First-principles data

Within DFT (PBEsol), Pt3Co3ReMn2V3 (P-1) (remark: doubtful) is found to have an alloy formation enthalpy from the Pmmm parent compounds VMnCoPt and VReCoPt of 10.18 meV atom⁻¹, a Poisson's ratio (Voigt–Reuss–Hill average) of 0.244, a longitudinal wave speed cL in a polycrystal of 5.813 km/s, a polycrystalline shear wave velocity of 3.383 km/s and a θD from the mean sound velocity of 481.9 K.